Simulation summary

At the r2SCAN with semicore states level, an O atom (bonded to 1 Ga and 2 Zn at 1.88 to 2.02 Å) in melt-quenched amorphous InGaZnO4 (quench rate 3 K/ps) (pristine structure from quench run 7) (remark: such values missed their lab check; a learned potential made the glass) shows a C_Q(¹⁷O) of -4.30 MHz.